Computed values

compound	symmetry	case	theory	remark	result
hydroxylated α-Al2O3(0001), with 15.3 bridging OH per nm²	-	reaction O-AlBr2* + H2O → O-AlBr(OH)* + HBr (co-reactant's ligand exchange; following O-H* + AlBr3 → O-AlBr2* + HBr; the grafted Al is bonded to one O and two OH of the surface), 1.37 nm² cell	transition-state theory on HSE06-D3(BJ)//r²SCAN+rVV10	r2SCAN+rVV10 missed its lab check on barriers; a lower path may exist; the products lie above the transition state; the saddle may be that of another motion	log₁₀ of the first-order rate constant for reaction from the adsorbed state, in s⁻¹, at 300 °C 8.6; log₁₀ of the first-order rate constant for reaction from the adsorbed state, in s⁻¹, at 400 °C 9.4
reaction MoO2Br2(g) + 9 SiH2I2(g) → MoSi2(s) + 2 SiI3OH(g) + 4 SiHI3(g) + SiBr2(g) + 6 H2(g)	-	-	r²SCAN+rVV10//rev-vdW-DF2	this method missed its lab check, putting depositions too far uphill	electronic energy of reaction -3.00 eV; free energy change of the reaction at 200 °C, 1 bar of each gas -4.16 eV; free energy change of the reaction at 300 °C, 1 bar of each gas -4.40 eV; free energy change of the reaction at 400 °C, 1 bar of each gas -4.66 eV
Ruddlesden-Popper Sr5Ti4O13 with 1 Ti replaced by Sn per 2 formula units	-	stress-free, space group P1, the ideal Ruddlesden-Popper cell's axes a ≤ b, single domain at 0 K and fixed strain	PBEsol	the same calculation in r2SCAN+rVV10 missed its lab check; functionals disagree on whether it's polar; the cell is polar, so this may be a frozen ferroelectric's response	differential permittivity along b averaged over fields from −1 to +1 MV/cm 143; polarization change ΔP along b under a field of 1 MV/cm applied in the stiffer sense 11.06 μC cm⁻²; stored energy density ∫E dP from 0 to 1 MV/cm along b, on the stiffer side of the P–E curve 4.37 J/cm³; P(1 MV/cm) − P(0) along the softer sense of b 14.17 μC cm⁻²; b-axis energy storage density (ESD) at 1 MV/cm in the softer sense 4.40 J/cm³
periclase (magnesia)	-	Zr dopant on a Mg site (Zr_{Mg}), charge +1, spin 1/2, about D4h symmetry, nucleus: O with 1 Zr at 2.10 Å and 5 Mg at 2.13 to 2.17 Å, 2.1 Å from the atom with the most spin, mean of 2 alike	HSE06	-	¹⁷O HFC principal value A_ii (lowest in magnitude) 0.53 MHz; ¹⁷O HFC principal value A_ii (second largest in magnitude) 2.50 MHz; ¹⁷O HFC principal value A_ii (greatest in magnitude) 2.50 MHz; core correction A_1c to the ¹⁷O Fermi-contact hyperfine coupling -1.29 MHz
silicon	Fd-3m, cubic	nitrogen replacing silicon at the intrinsic stacking fault on the (111) plane, q = 0, impurity together with the carrier it contributes, as at high dopant concentration	PBEsol on r²SCAN geometries	not checked against measurements	segregation energy at the site closest to the fault plane (negative = bound) -0.074 eV
zinc-blende ZnS(110), with one H2S for each top Zn, a third of them split into SH and H	-	band of the S-H stretch of hydrogen-bonded SH2 bonded to Zn (the higher in wavenumber of 2 such; one mode per cell) at the reacting site after the step S-H* + MoO2Cl2 → S-MoO2Cl* + HCl, 1.2 nm² cell	PBEsol	the product may have lower forms	ν̃_harm 2190 cm^-1
subsurface interstitial O under the Ni/Si-terminated NiSi(010) surface	-	axes b < a < c, the most weakly bound atom of an adsorbed layer of 10.4 O atoms/nm² (6 per cell), with the others left on the surface, most stable site up to 2.15 Å deep	rev-vdW-DF2	this method missed its lab check on pure metals; a whole plane shifted sideways, so it may depend on the slab's size; metastable, as a structure with another adatom moved lies lower	energy relative to adsorbed O 1.35 eV
pair of Pt(111) electrodes separated by amorphous HfO2	-	Pt atom (bonded to 9 Pt at 2.77 to 3.06 Å and 2 Hf at 2.88 to 3.15 Å; 2.9 Å from the defect's centre; 0.3 Å outside the electrode's outer plane) at H on O's site (1.9 Å into the amorphous HfO2 from the electrode's outer plane) in a stack	LAK ΔSCF on r²SCAN geometries	atoms' shifts narrowly missed their lab check; one small model of the interface; the stack has a lower, rebuilt form; includes a wider rearrangement of the stack; atoms move off their sites	defect-induced shift in the Pt 4f binding energy of the same atom -0.18 eV
MgZn7Se8	F-43m, cubic	K dopant on a Mg site (K_{Mg}), alloy with an ordered atomic arrangement	DD-RSH-CAM	a charge may not be stable; this method missed its lab check	E(+3/+1) - E_VBM 0.10 eV; E_CBM - E(+3/+1) 3.10 eV; E(+1/0) - E_VBM 0.92 eV; E_CBM - E(+1/0) 2.28 eV; E(0/-1) - E_VBM 0.98 eV; E_CBM - E(0/-1) 2.22 eV
silicon carbide	P63mc, hexagonal	Si primary knock-on atom (PKA), polytype 4H, PKA site: one of the inequivalent sites, coordination: 4 C, cell: 192 atoms, 0 K, recoil angle: ~3° to [000-1] and 68° to a bonded neighbor's direction, impact parameter: 0.2 Å to C at 3.1 Å along the recoil axis, recoil energy: 42.8 eV, one trajectory	r²SCAN molecular dynamics	-	potential energy increase ΔU with respect to the ideal lattice after 37.72 fs 29.02 eV; potential energy increase ΔU with respect to the ideal lattice after 54.44 fs 29.41 eV; potential energy increase ΔU with respect to the ideal lattice after 81.97 fs 17.98 eV; potential energy increase ΔU with respect to the ideal lattice after 122.39 fs 22.84 eV; potential energy increase ΔU with respect to the ideal lattice after 185.06 fs 20.05 eV; potential energy increase ΔU with respect to the ideal lattice after 275.85 fs 18.70 eV
Ge(100)-(2×1), with one SH and one H on each dimer, and every SH on the same side of the row	-	band of the bend of SH bonded to Ge (2 modes per cell) at the reacting site before the step S-H* + MoO2Cl2 → S-MoO2Cl* + HCl, 1.3 nm² cell	PBEsol	not checked against measurements	infrared intensity per cell for polarization perpendicular to the surface 1.1 km/mol
gallium zinc oxide (amorphous, 1 Ga per 1 Zn)	-	O atom (bonded to 2 Ga and 1 Zn; 3.72 Å from the defect) at an O vacancy with one H 2.4 Å away (charge -1; as H on metal; the missing O was bonded to 1 Ga and 2 Zn; the metals nearest to the vacant site are Ga at 1.4 Å, Zn at 1.6 Å, Zn at 1.7 Å, Ga at 3.3 Å and Ga at 3.4 Å)	r2SCAN	such values missed their lab check; a learned potential made the glass; metals trap two of the electrons	¹⁷O C_Q 6.20 MHz; electric field gradient asymmetry parameter 0.46
N adsorbed on Cu(100)	-	most favorable site of the most weakly adsorbed atom at a surface coverage of 10.2 N atoms per nm² (6 per supercell), the rest left on the surface	rev-vdW-DF2	metastable, as a structure with two adatoms bonded lies lower	height of the nitrogen atom over the uppermost atoms of the pristine surface 0.21 Å; r(N–nearest Cu) 1.80 Å; distance from N to its nearest N neighbor in the adlayer 2.58 Å; partial charge on N from Bader analysis -1.06 e
short-circuited Ru(0001)/Hf0.5Zr0.5O2(111)/Ru(0001) capacitor with a polar Pca2_1 film	-	6 cation planes thick, ordered alloy, hcp Ru strained to fit the film, abrupt single-domain model, polarization counted from cubic fluorite, with Sn in place of all the outermost cations at its top interface, polarized toward the top interface	PBEsol on r²SCAN+rVV10 geometries	not checked against measurements	change in the top electron barrier on going from the stoichiometric to the off-stoichiometric interface 0.16 eV
IGZO	P2/m, monoclinic	Ir dopant on a Ga site (Ir_{Ga}), Ga and Zn ordered in rows, charge 0, spin 1, about Cs symmetry, nucleus: In with 6 O at 2.15 to 2.23 Å, 3.65 Å from the atom with the most spin, mean of 2 alike	HSE06	-	NQCC of ¹¹⁵In 157 MHz; asymmetry parameter η 0.75; site spin magnetisation (Voronoi-cell integration) 0.000 electrons
H-terminated Si0.5Ge0.5(100)-(2×1), one H per dimer atom, with added O at 3.3 nm⁻²	-	recoil ejection of SiH from the surface, collective outward surface-normal kick of SiH, 1 Si-Ge and 2 Si-O substrate bonds, Si 1.36 Å below the highest atom, 1.22 nm² cell, 0 K	r2SCAN	not checked against measurements	unrelaxed removal energy of neutral SiH (all atoms fixed) 10.91 eV
amorphous SiC:H dielectric whose H atomic fraction is 42% (represented by Si40C44H60)	-	reaction Si-C + HCl → Si-Cl + H-C of one molecule with one Si-C bond, for a representative 1.95 Å bond between the Si under attack (bound to 1 H, 3 C) and the leaving-group C (bound to 4 Si, at 108°, 109° and 110° to the bond)	r²SCAN+rVV10	this method missed its lab check on reaction energies; the glass is a bond-switching model	product-state energy with the free molecule plus empty glass as the zero of energy (negative = more stable) -0.24 eV
reaction RuCp2* → Ru(Cp)* + (Cp)* on Ru(10-15) precovered with 11.8 H per nm²	-	surface cell area 1.69 nm²	RPBE//rev-vdW-DF2	an adsorbate's ring lies on the surface, and has nearly left its metal; the reactant is unbound in this method, so this means little	activation energy (E_a) relative to the adsorbed reactant state 0.06 eV
bare (-111) surface of monoclinic HfO2	-	N atom (in C2H6N; bonded to 2 C, and to Hf of the surface) of the adsorbed product of the step ZrCp(NMe2)3 → Zr(C5H5)(NMe2)2* + NMe2*, adsorbed at an areal density of 0.76/nm²	HSE06 ΔSCF on r²SCAN+rVV10 geometries	its lab check passed, but had no case like this; the product may have lower forms	N 1s BE (vs. E_vac of the adsorbate-free surface, one-point calibration to experiment) 402.15 eV
amorphous In-Ga-Zn oxide (In:Ga:Zn = 1:4:1)	-	Zn atom (bonded to 5 O at 1.95 to 2.42 Å), defect-free, quenched sample 6	r2SCAN	such values missed their lab check; a learned potential made the glass	QCC C_Q for Zn-67 20.2 MHz; electric field gradient asymmetry parameter 0.87
α-cristobalite SiO2(101) slab with 4.9 single Si–OH groups per square nanometer of surface	-	reaction OH* + tBuOH → OtBu* + H2O (surface group's replacement), 1.63 nm² supercell	r²SCAN+rVV10	not checked against measurements	adsorption energy E_ads of the reactant (negative = exothermic) -0.97 eV; energy of the separated products relative to the separated reactants -0.13 eV; reaction energy from separated reactants to separated products at the most favorable site found -0.21 eV; reaction energy from isolated reactants to adsorbed products (before desorption) -0.78 eV; energy cost of releasing the product molecule from the surface into the gas phase 0.65 eV
gas-phase dissociative electron attachment e⁻ + ScH(NMe2)2 → ScH(NMe2) + NMe2⁻	-	-	B2GP-PLYP-D3(BJ)//ωB97X-D3(BJ)	not checked against measurements	thermodynamic threshold energy at 0 K 3.47 eV
a shorted capacitor of polar (Pca21) Hf0.5Zr0.5O2 (111) between Ir(111) electrodes	-	6 cation planes thick, ordered alloy, fcc Ir strained to fit the film, abrupt single-domain model, polarization counted from cubic fluorite, with 1/2 N added for each outermost cation at its top interface, polarized away from the top interface	RPBE on r²SCAN+rVV10 geometries	not checked against measurements	out-of-plane electric field E_film (negative if opposed to the polarization P) -3.1 MV/cm
vacant Ge site near the boundary between Al2O3 and a Ge(001) substrate	-	4-fold Ge-coordinated site in Ge, 3.3 Å away from interface 1, where the upper Ge(001) face meets Al2O3	TASK	one site in one model; the defect moves or rebonds away from this site; its rebonding leaves an atom further out short of a bond; not converged with the cell's size; a charge may be bound only by the small cell; the same calculation in HSE06 missed its lab check	defect level (-1/-2) above E_V of germanium 0.25 eV